Calculated properties

| crystal | system | method | remark | result |
|---|---|---|---|---|
| amorphous SiO2 with a free OH density of 1.4 nm⁻² | etch step (*O)SiF3 + HF(g) + H2O(g) → *OH + H2O(g) + SiF4(g) (HF breaking the last Si-O back bond, with H2O as the proton's relay; once the site has reacted with 2 HF), four-coordinate Si site, Si-F = 1.56/1.57/1.58 Å and Si-O = 1.59 Å in the initial state, 1.59 Å bond dissociates, 1.45 nm² periodic cell | HSE06-D3(BJ)//r2SCAN+rVV10 | r2SCAN+rVV10 missed its lab check on barriers; a higher saddle may lie on the way; one patch of a glass that a learned potential made; one site of one small amorphous model; the barrier may be largely the molecule's release from another site; the saddle covers only a later part of the step; the surface is metastable, as it has a lower form | intrinsic activation barrier (referenced to the adsorbed reactants) 1.44 eV; overall reaction barrier, taken as the greatest climb from any state to a later one on the energy profile including desorption 1.93 eV |
| Si0.5Ge0.5(100) surface with OH on the Si atom and H on the Ge atom of every dimer, on alternating sides of the dimer row | etch step (*Ge)2(*GeH)Si(OH) + HF(g) + H2O(g) → (*Ge)2SiF(OH) + *GeH2 + H2O(g) (HF breaking the Si-Ge dimer bond, with H2O as the proton's relay), at the silicon atom that originally has one 1.66 Å Si-O bond and 2.39, 2.39 and 2.46 Å Si-Ge bonds, losing the 2.46 Å bond, 1.22 nm² per cell | HSE06-D3(BJ)//r2SCAN+rVV10 with a ωB97M-V cluster correction | r2SCAN+rVV10 missed its lab check on barriers; one random arrangement of the alloy | intrinsic activation barrier (referenced to the adsorbed reactants) 0.96 eV; energy of the transition state with respect to the infinitely separated reactants -0.20 eV; back-reaction barrier from an intermediate 1.81 eV; overall reaction barrier, taken as the greatest climb from any state to a later one on the energy profile including desorption 0.96 eV |
| bare monoclinic WO3(001) | etch step CCl4(g) → CCl3 (near the surface, with no covalent bond to it) + Cl (on 1 W), where the CCl3 is held as a cation (CCl4 breaking its C-Cl bond), 1.08 nm² cell | r2SCAN+rVV10 | not checked against measurements; the saddle may be that of another motion | ΔE‡ relative to the adsorbed state 1.21 eV; E_TS − E_separated reactants 0.64 eV; activation energy of the reverse reaction 0.39 eV; highest overall barrier between any state and a later state on the energy profile 1.21 eV |
| hydroxylated α-Al2O3 (0001) with a bridging OH density of 15.3 nm⁻² | reaction O-H* + Ta(OEt)5 → O-Ta(OEt)4* + EtOH (first ligand exchange), slab area 1.37 nm² per cell | r2SCAN+rVV10 | this method missed its lab check on barriers; crowded by its periodic images | transition-state energy above the adsorbed reactants 0.59 eV; barrier height measured from the separated reactants -1.53 eV; reverse barrier from the adsorbed products 0.58 eV |
| rebonded SB-stepped Si(001)-2×1 surface (otherwise bare) | reaction SiH2CH3* → SiH2* + CH3* (decomposition of an adsorbed fragment; the group's CH3 moves to a surface Si atom that is two bonds from its site, and its Si atom bonds to a surface Si atom that is bonded to its site) at two neighbouring rebonded atoms at a step's foot (Si-SiH2CH3 and Si-H), periodic surface cell, 4.73 nm² | RPBE//r2SCAN+rVV10 | r2SCAN+rVV10 missed its lab check on barriers; a bare dimer is flat rather than buckled in some state; its electronic state is in doubt; the steps were kept buckled, though a level form with spins is lower in some methods | activation barrier 1.19 eV; activation energy of the reverse reaction 1.73 eV |
| clean (110) face of InSb | reaction Si2H6(g) → SiH3* + SiH3* (dissociative adsorption; SiH3 goes to the In atom and SiH3 to the Sb atom) at two bonded surface atoms (bare In and bare Sb), periodic surface cell, 1.80 nm² | rev-vdW-DF2//r2SCAN+rVV10 | r2SCAN+rVV10 missed its lab check on barriers | transition-state energy relative to the adsorbed state 1.58 eV; E_TS − E(separated reactants) 1.13 eV; activation energy of the reverse reaction 1.68 eV; energetic span δE, max(E_j − E_i) with state j after state i 1.58 eV |
| β-Si3N4(0001) surface with 6.0 Cl atoms and 6.0 NH groups per nm² | etch step (*N)SiCl3 + HCl(g) → *NH + SiCl4(g) (HCl breaking the last Si-N back bond; once the site has reacted with 2 HCl), supercell cross-section 1.50 nm² | rev-vdW-DF2//r2SCAN+rVV10 | r2SCAN+rVV10 missed its lab check on barriers; includes the strain of a crowded layer | intrinsic activation barrier (referenced to the adsorbed reactants) 1.20 eV; energy of the transition state with respect to the infinitely separated reactants 1.04 eV; reverse barrier from the adsorbed products 2.44 eV; overall reaction barrier, taken as the greatest climb from any state to a later one on the energy profile including desorption 1.20 eV |
| hydroxylated β-Ga2O3 substrate, (010) face, OH site density 5.8 nm^-2 (terminal) and 5.8 nm^-2 (bridging) | reaction O-H* + O-ZnEt* → (O)2Zn* + C2H6 (later ligand exchange; following O-H* + ZnEt2 → O-ZnEt* + C2H6; the grafted Zn is bonded to one O and two OH of the surface), periodic surface cell, 1.37 nm² | rev-vdW-DF2//r2SCAN+rVV10 | r2SCAN+rVV10 missed its lab check on barriers; a higher saddle may lie on the way | activation barrier 1.29 eV; reverse barrier from the adsorbed products 1.59 eV |
| otherwise H-passivated 3C-SiC(001)-2×1 | reaction SiH4(g) → SiH3* + H* (dissociative adsorption) at the two atoms of one dimer (bare Si and bare Si), periodic surface cell, 1.52 nm² | HSE06-D3(BJ)//r2SCAN+rVV10 | r2SCAN+rVV10 missed its lab check on barriers | transition-state energy relative to the adsorbed state 0.13 eV; E_TS − E(separated reactants) -0.58 eV; activation energy of the reverse reaction 2.77 eV; energetic span δE, max(E_j − E_i) with state j after state i 0.13 eV |
| bare anatase TiO2(001) | etch step *TiCl2 + HCl(g) → *TiCl2-Cl + H (on 1 O) (HCl splitting its H-Cl bond; once the site has reacted with 2 HCl), 1.28 nm² cell | r2SCAN+rVV10 | not checked against measurements; the reference surface relaxed to a lower form; the surface is metastable, as it has a lower form | ΔE‡ relative to the adsorbed state 0.05 eV; E_TS − E_separated reactants -0.25 eV; activation energy of the reverse reaction 0.56 eV; highest overall barrier between any state and a later state on the energy profile 0.05 eV |
| fluorinated wurtzite ZnO(10-10), with 11.9 F per nm² | ligand transfer F* + Htfac → tfac* + HF (tfac = trifluoroacetylacetonate), which hands tfac to a top Zn atom (originally bonded to 4 F and 1 O), 1.34 nm² cell | rev-vdW-DF2//r2SCAN+rVV10 | r2SCAN+rVV10 missed its lab check on barriers; a higher saddle may lie on the way; the barrier may be largely the molecule's release from another site; the surface is metastable, as it has a lower form | ΔE‡ relative to the adsorbed state 0.46 eV; E_TS − E_separated reactants -0.23 eV; reverse barrier from the adsorbed products 0.23 eV; effective barrier including desorption, defined as the largest rise from any state to a later state 0.55 eV |
| otherwise unpassivated GaSb(110) surface | reaction C2H5* + H* → C2H6(g) (recombinative desorption) at two bonded surface atoms (Ga-C2H5 and Sb-H), periodic surface cell, 1.58 nm² | RPBE//r2SCAN+rVV10 | r2SCAN+rVV10 missed its lab check on barriers | activation barrier 1.24 eV; reverse barrier from the adsorbed products 1.99 eV |
| SrF2(111) slab | ligand transfer F* + Hacac → acac* + HF, which hands acac to a top Sr atom (originally bonded to 7 F), 1.29 nm^2 surface supercell | r2SCAN+rVV10 | this method missed its lab check on barriers; a lower path may exist; the saddle may be that of another motion | ΔE‡ relative to the adsorbed state 0.93 eV; E_TS − E_separated reactants 0.03 eV; reverse barrier from the adsorbed products 0.12 eV; effective barrier including desorption, defined as the largest rise from any state to a later state 1.30 eV |
| otherwise H-covered AlN(0001) | reaction B(C2H5)3(g) + NH2* → NH(B(C2H5)2)* + C2H6(g) (exchange with a surface group; the two bonds swap partners) at a surface Al atom, H on three top atoms in four, a neighbouring Al bears H, 1.00 nm² cell | HSE06-D3(BJ)//r2SCAN+rVV10 | not checked against measurements; the surface rearranged as it relaxed | transition-state energy above the adsorbed reactants 1.54 eV; barrier height measured from the separated reactants 0.47 eV; reverse barrier from the adsorbed products 2.21 eV; overall barrier for reaction and desorption, taken as the largest uphill energy difference from any earlier to any later state 1.54 eV |
| otherwise H-covered Ge(001)-2×1 | reaction P(SiH3)3(g) → P(SiH3)2* + SiH3* (dissociative adsorption) at the two atoms of one dimer (bare Ge and bare Ge), 2.56 nm² cell | RPBE//r2SCAN+rVV10 | r2SCAN+rVV10 missed its lab check on barriers | transition-state energy relative to the adsorbed state 0.43 eV; E_TS − E(separated reactants) 0.33 eV; activation energy of the reverse reaction 1.04 eV |
| pristine bixbyite In2O3(111) | etch step (*Cl)2(*O)2(*OH)InCl → the surface without it + InCl3(g) (InCl3 leaving; once the site has reacted with 3 HCl), supercell cross-section 1.78 nm² | rev-vdW-DF2//r2SCAN+rVV10 | not checked against measurements; a higher saddle may lie on the way; it's only for a move to another site; other bonds change too; the saddle covers only part of the step; the saddle may be that of another motion | reaction barrier with an intermediate as the reference 0.79 eV; reverse barrier from the adsorbed products 0.81 eV; overall reaction barrier, taken as the greatest climb from any state to a later one on the energy profile including desorption 2.34 eV |